Simulation summary

We ran HSE06 on RuPt2Li in P4/mmm and found that its density of states within about 0.2 eV of the Fermi level is 0.663 states/eV per atom and its mean Fermi velocity is 4.726 10⁵ m/s.
We ran vdW-DF3-opt1 on TaW2S2Se4 in P3m1, trigonal and found that its density of states within about 0.2 eV of the Fermi level is 0.442 states/eV per atom.
We ran WC on ordered CdSe0.5Te0.5 in P4/mmm, tetragonal and found that its density of states within about 0.2 eV of the Fermi level is 0.407 states/eV per atom and its mean Fermi velocity is 4.517 10⁵ m/s.
When NbTi2Ru3 in P4/mmm is calculated with LDA, the density of states within about 0.2 eV of the Fermi level is 0.648 states/eV per atom.
When YTaAl4 in F-43m, cubic is calculated with PBEsol, the density of states within about 0.2 eV of the Fermi level is 0.317 states/eV per atom, the shear modulus (Hill average) is 79.19 GPa, the Young's modulus (Hill average) is 193.5 GPa, the elastic constant C11 is 232.3 GPa, the elastic constant C12 is 57.54 GPa and the elastic constant C44 is 74.14 GPa.
We ran rVV10 on PtRuAl2 in Fm-3m, cubic and found that its density of states within about 0.2 eV of the Fermi level is 0.344 states/eV per atom and its mean Fermi velocity is 4.260 10⁵ m/s.
When Ta2W4Mo in R-3m is calculated with optB86b-vdW, the density of states within about 0.2 eV of the Fermi level is 0.398 states/eV per atom.
We ran PBEsol on Nb2Co in I4/mcm, tetragonal and found that its density of states within about 0.2 eV of the Fermi level is 0.890 states/eV per atom.
We ran PBEsol on PdPtSi in F-43m, cubic and found that its density of states within about 0.2 eV of the Fermi level is 0.457 states/eV per atom and its mean Fermi velocity is 6.340 10⁵ m/s.
We ran LDA on Co3GeAl2 in P4/mmm, tetragonal and found that its density of states within about 0.2 eV of the Fermi level is 0.584 states/eV per atom, its spin polarisation near the Fermi level is 24.24 % and its largest spin moment on one atom is 0.439 μB.
We ran HSE06 on B20 PtAl and found that its density of states within about 0.2 eV of the Fermi level is 0.160 states/eV per atom.
We ran HSE06 on TiCuGeSi in P4/nmm, tetragonal and found that its density of states within about 0.2 eV of the Fermi level is 0.414 states/eV per atom, its shear modulus (Hill average) is 88.04 GPa, its Young's modulus (Hill average) is 216.9 GPa, its elastic constant C11 is 231.3 GPa, its elastic constant C12 is 102.8 GPa and its elastic constant C13 is 85.13 GPa.